PBEsol predicts that P on O's site in monoclinic HfO2 in P21/c (threefold O site, charge +1, P relaxed off the site, like an interstitial beside a vacancy) has a distance from P to O (the nearest O among the neighbors of P and of its starting site) of 1.79 Å, a stretching force constant between P and O (the nearest O among the neighbors of P and of its starting site) of 9.6 eV/Å², a distance from P to Hf (the 2 nearest Hf among the neighbors of P and of its starting site) of 2.47 Å, a stretching force constant between P and Hf (the 2 nearest Hf among the neighbors of P and of its starting site) of 9.6 eV/Å², a distance from P to Hf (the 3rd nearest Hf among the neighbors of P and of its starting site) of 2.53 Å and a stretching force constant between P and Hf (the 3rd nearest Hf among the neighbors of P and of its starting site) of 6.9 eV/Å². r²SCAN+rVV10//rev-vdW-DF2 predicts that the reaction CF3C(O)O* → CF2C(O)O* + F* on Ir(111) precovered with 7.8 F per nm² (1.03 nm² cell) (remark: the same calculation in rev-vdW-DF2 missed its lab check on clean surfaces' barriers) has an activation barrier from the adsorbed reactant of 1.33 eV, a reverse activation barrier from the separately adsorbed products of 0.47 eV and an energy of the transition state less that on the clean surface, both relative to the gas of -0.41 eV. DD-r²SCAN gives F at an interstitial site next to S substituting for O in α-quartz SiO2 (ground-state configuration in each charge state) (remark: the supercell may bias an open shell's anisotropy; not checked against measurements) a lowest principal value of the elastic dipole (positive if it expands the crystal) (charge 0) of 4.0 eV, a middle principal value of the elastic dipole (positive if it expands the crystal) (charge 0) of 8.5 eV and a highest principal value of the elastic dipole (positive if it expands the crystal) (charge 0) of 16.3 eV. RPBE gives Y diffusion in bulk fcc Rh (remark: the same calculation in r2SCAN missed its lab check) an energy of the substitutional Y above the most stable state of Y there of 0.00 eV and an energy of the pair of substitutional Y and a vacancy on Rh sites above the most stable state of Y there of 1.24 eV. harmonic transition-state theory on rev-vdW-DF2 gives the reaction TiCpCl3* → Ti(cyclo[CCHCHCHCH])Cl3* + H* on Al-terminated Al3Ti(110) precovered with 2.9 CH3CH(CH2)CH3 per nm² (surface cell area 1.4 nm²) (remark: this method missed its lab check on clean surfaces' barriers; the program warned about an electronic state; the layer rearranges into a higher form than its reference, and a lower one may exist; the search may have missed a lower arrangement of the layer; may be too fast, as any rise to the separated fragments isn't counted) a log10 of the forward rate constant in s⁻¹ (200 °C) of 1.9, a log10 of the forward rate constant in s⁻¹ (300 °C) of 3.7 and a log10 of the forward rate constant in s⁻¹ (400 °C) of 4.9. HSE06 predicts that a polar-face SiO2/4H-SiC structure with one Si atom near the interface replaced by Al (3.2 Å inside 4H-SiC from interface 1, where its Si face (0001) meets SiO2, site bonded to 4 C) (remark: one site in one model; shallow levels aren't counted; a charge may be bound only by the small cell) has a stable charge with the Fermi level at the VBM of 4H-SiC of 0.00 e and a stable charge with the Fermi level at the CBM of 4H-SiC of -1 e. LDA gives polar orthorhombic ZrO2 with Sn substituting for 6.25% of the cations (in-plane lattice fixed to the polar phase's (111) plane at 0% biaxial strain, most stable orientation of this phase, one Zr30Sn2O64 special quasirandom structure) (remark: not checked against measurements) a shortest edge of the pseudocubic cell of 5.011 Å, a middle edge of the pseudocubic cell of 5.029 Å and a longest edge of the pseudocubic cell of 5.219 Å. rev-vdW-DF2 gives Cl* on Si-terminated Mo3Si(110) with N preadsorbed at a coverage of 14.8 nm⁻² (surface cell area 1.35 nm²) (remark: the surface itself rearranges; the layer rearranges into a lower form than its reference; the layer has a lower arrangement that the search missed; may include a further rebuilding of the surface) a net Bader charge on the adsorbate of -0.72 e, a work function change on adsorption of 0.11 eV and a highest harmonic wavenumber of the adsorbate of 316 cm-1. r²SCAN+rVV10 predicts that the reaction Ta-N + CH3OH → Ta-OCH3 + H-N of one molecule with one Ta-N bond in glassy Ta3N5 (one typical reaction site, bond length 2.04 Å, first shell of the attacked Ta: 6 N, of the leaving N: 4 Ta at 99°, 112° and 127° to the bond) (remark: a learned potential made the glass; other bonds change too; the molecule splits at another bond first; the attacked bond doesn't fully break) has a zero-point correction to the reaction energy (from the free gas and the empty glass) of 0.12 eV. ωB97X-D3(BJ) gives the reaction Ni(C3H5)(C5H5) + SiCl4 → NiCl(C5H5) + SiCl3CH2CHCH2 in the gas phase an activation entropy at 298 K and 1 bar (from separated reactants, triplet path) of -152.5 J/(mol K) and a zero-point contribution to the activation enthalpy (from separated reactants, triplet path) of -1.0 kJ/mol. HSE06 predicts that a Ge dangling bond (backed by two Ge and one O) near the interface of SiO2 on Ge(001) (0.6 Å into the Ge from interface 1) (remark: one site in one model; a metastable level; this method failed its lab check on Si and SiC) has a vertical level above valence band of Ge (charge 0 to -1) of 0.55 eV, a relaxation energy after the vertical transition (charge 0 to -1) of 0.52 eV and a mass-weighted displacement ΔQ between the charge states (0/-1) of 4.9 amu^½ Å. r²SCAN+rVV10 predicts that the etch step (*O)2(*SiCl)SiCl + Cl(g) → (*O)(*SiCl)SiCl2 + *O• (Cl• breaking the Si-O back bond, from the Si side; O inserted in two of its back bonds) on mono-Cl-terminated Si(100)-(2×1) (one Cl bonded to each dimer atom) (1.18 nm² surface cell) (remark: this method missed its lab check on barriers; a lower path may exist; any barrier to the etchant's arrival is left out; its electronic state is in doubt; other bonds change too; semilocal DFT tends to lower or remove radicals' barriers; the saddle covers only a later part of the step; without the halogen atom's spin-orbit coupling) has a transition-state energy (relative to the separated reactants) of -0.78 eV. PBEsol gives the band of the symmetric Si-C stretch of CH3 bonded to Si (the higher in wavenumber of 2 such; one mode per cell) at the reacting site after the step N-H* + SiMe3(NMe2) → N-SiMe3* + HNMe2 on AlN(10-10) with all Al on-top sites singly occupied by NH2 and all N on-top sites by H (cell area 0.9 nm²) (remark: the product may have lower forms; less sure, as it couples to atoms that were held) a harmonic wavenumber of 627 cm-1. r²SCAN molecular dynamics gives the O primary knock-on atom (PKA) in Si2N2O (sinoite structure, axes c < b < a, PKA bonded to 2 Si, 200-atom supercell, 0 K, recoil about 3° off the line of one of its bonds, towards that neighbour, 3° from the nearest bond direction, 84° from the c axis, impact parameter 0.1 Å to the Si atom 1.6 Å ahead) a greatest kinetic energy of any other atom (after a recoil of 35.7 eV) of 26.1 eV and a greatest kinetic energy of any other atom (after a recoil of 42.8 eV) of 31.9 eV. DD-r²SCAN gives Y substituting for Al next to Mg substituting for Al in α-Al2O3 in R-3c, no. 167 (ground-state configuration in each charge state) (remark: not checked against measurements) a relaxation volume (charge -1, Fermi level at the valence band top) of 18.0 Å³, a relaxation volume (charge -1, Fermi level at the conduction band bottom) of 9.9 Å³, a slope of the formation energy with tensile biaxial strain in the (001) plane (charge -1, Fermi level at the valence band top) of -659 meV/%, a slope of the formation energy with tensile strain under uniaxial stress along [100] (charge -1, Fermi level at the valence band top, minimum over orientations) of -249 meV/% and a slope of the formation energy with tensile strain under uniaxial stress along [100] (charge -1, Fermi level at the valence band top, maximum over orientations) of -217 meV/%. r²SCAN+rVV10 predicts that a C atom (in C4H10AlO; bonded to H, O and 2 C) of the adsorbed product of the step O-H* + AlMe2(OiPr) → O-AlMe(OiPr)* + CH4 on hydroxylated wurtzite ZnO(10-10) with 3.0 terminal OH, 3.0 bridging OH and 3.0 H2O per nm² (surface coverage 0.75 nm⁻²) (remark: the product may have lower forms) has a bond length C-H of 1.10 Å, a bond length C-O of 1.42 Å, a bond length C-C of 1.52 Å and a height above the adsorbate-free surface's top heavy atom of 1.4 Å. ωB97M-V/SMD//B3LYP-D4 predicts that H3PO4-assisted hydrolysis of the Si–O bond in SiF3-OTi(OH)3 (titanium silicate cluster model) in aqueous solution (3 additional explicit water molecules, 1 M etchant, associative mechanism) (remark: this method missed its lab check; includes the metal's uptake of water; the metal may hold too few waters; forms with a further bridge, which can be much lower, were left out) has an electronic energy of the reactant complex relative to the separated reactants of -95.0 kJ/mol, an electronic energy of the first transition state relative to the separated reactants (Si-O forms) of -78.3 kJ/mol, an electronic energy of the first intermediate relative to the separated reactants (adduct) of -88.8 kJ/mol, an electronic energy of the second transition state relative to the separated reactants (H transfer) of -77.5 kJ/mol, an electronic energy of the second intermediate relative to the separated reactants (adduct) of -102.9 kJ/mol and an electronic energy of the third transition state relative to the separated reactants (Si-O forms) of -70.8 kJ/mol. HISS predicts that Hg substituting for Ti in tetragonal TiSrO3 in I4/mcm, no. 140 (spin magnetic moments of 1 and 0 μB in charge states +1 and 0, respectively, metastable in charge state +1) (remark: one charge is never the lowest (negative U); depends on the cell's size; may include a distortion of the host itself; such barriers missed their lab check, and real ones can be far lower) has a classical capture barrier from the configuration-coordinate curves (electron capture at charge +1) of 0.39 eV, a Marcus capture barrier (electron capture at charge +1) of 0.46 eV, a classical capture barrier from the configuration-coordinate curves (hole capture at charge 0) of 0.03 eV and a Marcus capture barrier (hole capture at charge 0) of 0.02 eV. HSE06 gives a near-interface V_In in a pseudomorphic In0.5Ga0.5As/InP(001) heterostructure (5.1 Å into the In0.5Ga0.5As from interface 1, site bonded to 4 As) (remark: one site in one model; the defect moves or rebonds away from this site) a net spin moment (charge state +2) of 1 μB, a shortest distance across the vacancy, As-As (charge state +2) of 2.49 Å and a largest Hirshfeld spin of one atom, on In (charge state +2) of 0.35 μB. ωB97M-V/SMD//B3LYP-D4 predicts that Al–O bond cleavage in Al(OH)2(H2O)-OAl(OH)2(H2O) (Al2O3 cluster model) by HO2⁻ in aqueous solution with the anion's O–O bond left intact (microsolvated by 3 extra waters, 1 mol/L etchant, metal binds the entering ligand first) (remark: this method missed its lab check; includes the metal's uptake of water; the metal may hold too few waters; forms with a further bridge, which can be much lower, were left out) has a Gibbs energy of the first intermediate relative to the separated reactants (with the bond whole and a new group other than water on the metal, 25 °C) of -27.4 kJ/mol. r2SCAN gives vanadium substituting for In in rhombohedral GaInZnO4 in R3m, no. 160 (ordered approximant, q = +1 defect with 1 unpaired e⁻) a distance from V to O (the 5th to 6th nearest O) of 2.05 Å and a stretching force constant between V and O (the 5th to 6th nearest O) of 1.5 eV/Å². ωB97M-V/SMD//B3LYP-D4 gives the Si–N bond-breaking reaction between HF and SiF3-NHSi(NH2)3 (silicon nitride in the cluster approximation) under aqueous conditions (3 additional explicit water molecules, 1 M etchant, associative mechanism) (remark: this method missed its lab check; another path, with a much lower barrier, may be taken instead; ωB97M-V's Si-N barriers are far below those from measured etch rates) a Gibbs energy barrier at 25 °C (largest rise from the reactants or any minimum reached first) of 49.6 kJ/mol and a log10 of the Eyring rate per bond in s⁻¹ (25 °C, 1 mol/L of etchant) of 4.1. scalar-relativistic CCSD(T) predicts that an isolated pair of neutral Lu and Pb atoms (lowest electronic state found, relative to the separate atoms) (remark: not checked against measurements; lacks spin-orbit coupling, which matters here) has an interaction energy (1.2 Å apart) of 139.9 eV, an interaction energy (1.3 Å apart) of 93.31 eV, an interaction energy (1.4 Å apart) of 62.63 eV, an interaction energy (1.5 Å apart) of 42.09 eV, an interaction energy (1.6 Å apart) of 28.23 eV and an interaction energy (1.8 Å apart) of 12.37 eV. r²SCAN on HSE06 geometries predicts that Pb on Ga's site in wurtzite GaN in P63mc (charge 0, spin 1/2, about C3v symmetry, nucleus: Ga with 4 N at 1.93 to 1.96 Å, 5.26 Å from the atom with the most spin, mean of 3 alike) (remark: the isotropic part lacks core polarization; in a test radical the isotropic part was over 25% off the all-electron value) has an isotropic ⁶⁹Ga hyperfine coupling a of -14.4 MHz and an axial ⁶⁹Ga hyperfine coupling b (A∥ = a + 2b) of 1.90 MHz. r²SCAN on r²SCAN+rVV10 geometries gives a surface Zr atom (bonded to 6 O, and to Cl of the adsorbate; 1.3 Å below the adsorbate-free surface's top heavy atom; one of 3 alike) beside reacted SiMe2Cl2 (split into C2H6ClSi (on O and Zr) and Cl (on Zr)) on bare monoclinic ZrO2(-111) (coverage 0.75 per nm²) (remark: other products may be lower) a Bader charge of Zr (ground state) of 2.63 e, a Bader charge of Zr (with the core hole, counting its charge) of 2.65 e and a range of the initial-state Zr 3d5/2 shifts over the like atoms (highest less lowest) of 0.35 eV. HSE06 gives Nb substituting for Ti in rhombohedral TiBaO3 in R3m, no. 160 (each chemical potential set to the energy per atom of the pure element) (remark: a hybrid suits this metal reservoir poorly; not checked against measurements) a formation energy with Fermi level in mid gap of 0.05 eV, a most stable charge with Fermi level in mid gap of 1 e, a formation energy with Fermi level at valence band top (charge +1) of -2.03 eV and a formation energy with Fermi level at valence band top (charge 0) of 1.42 eV. HSE06 predicts that near-interface N_O in an a-HfO2/a-InGa3Zn2O8 stack (mixed Ga/Hf coordination (2 Ga, 1 Hf), 1.5 Å inside a-InGa3Zn2O8 from interface 1) (remark: one site in one model) has a net spin moment (charge state +3) of 2 μB, a length of the N atom's shortest bond, to O (charge state +3) of 1.220 Å, an intrinsic atomic orbital (IAO) charge of the N atom (charge state +3) of -0.47 e and a largest Hirshfeld spin of one atom, on N (charge state +3) of 0.85 μB. r2SCAN gives a Zn atom (bonded to 4 O; 3.96 Å from the defect) at an O vacancy with one H 3.5 Å away (charge -1; as H on metal; the missing O was bonded to 2 In and 1 Zn; the metals nearest to the vacant site are In at 1.6 Å, Zn at 1.7 Å, Zn at 1.8 Å, In at 3.6 Å and Zn at 4.0 Å) in amorphous In-Ga-Zn oxide (In:Ga:Zn = 2:1:2) (remark: not checked against measurements; a learned potential made the glass; metals trap two of the electrons, and in HSE06 such forms are almost never as stable as charge +1; without the cell's charged background, about 0.2 eV higher per unit of positive charge; with the core hole its sign may differ) an initial-state Zn 1s binding-energy shift (relative to its element's mean in the defect-free film) of -0.17 eV and an initial-state Zn 1s binding-energy shift (relative to the same atom without the defect) of 0.04 eV. HSEsol gives H at an interstitial site next to Al substituting for Si in zircon (ZrSiO4) (ground-state configuration in each charge state) (remark: not checked against measurements) a relaxation volume (charge 0) of 5.3 Å³, a slope of the formation energy with tensile biaxial strain in the (001) plane (charge 0) of -57 meV/%, a slope of the formation energy with tensile strain under uniaxial stress along [100] (charge 0, minimum over orientations) of -58 meV/% and a slope of the formation energy with tensile strain under uniaxial stress along [100] (charge 0, maximum over orientations) of 4 meV/%. PBEsol on r²SCAN geometries predicts that Fe on Ta's site in Ta in Im-3m (remark: not checked against measurements) has a solution energy (against bulk Fe) of 0.06 eV. r²SCAN on HSE06 geometries predicts that W at an interstitial site in GaAs (charge +2, spin 1, about C3v symmetry, nucleus: As with 4 Ga at 2.46 to 2.55 Å and 1 W at 2.85 Å, 2.85 Å from the atom with the most spin, mean of 3 alike) (remark: the isotropic part lacks core polarization; in a test radical the isotropic part was over 25% off the all-electron value) has an isotropic ⁷⁵As hyperfine coupling a of 1.11 MHz and an axial ⁷⁵As hyperfine coupling b (A∥ = a + 2b) of 6.79 MHz. r2SCAN predicts that an O atom (of a hydroxyl; neighbours In at 2.21 Å (which has 5 O), In at 2.30 Å (5 O), In at 2.37 Å (6 O); H at 0.988 Å; 0.99 Å from the defect) at interstitial H (charge -1; as a hydroxyl; nearest metals In at 2.3 Å, In at 2.6 Å, In at 2.7 Å, In at 2.9 Å and In at 3.0 Å) in amorphous In2O3 (remark: not checked against measurements; a learned potential made the glass; metals trap two of the electrons, and in HSE06 such forms are almost never as stable as charge +1; includes a lasting rearrangement of the glass; without the cell's charged background, about 0.2 eV higher per unit of positive charge; with the core hole its sign may differ) has an initial-state O 1s binding-energy shift (relative to its element's mean in the defect-free film) of 0.68 eV and an initial-state O 1s binding-energy shift (relative to the same atom without the defect) of 0.93 eV.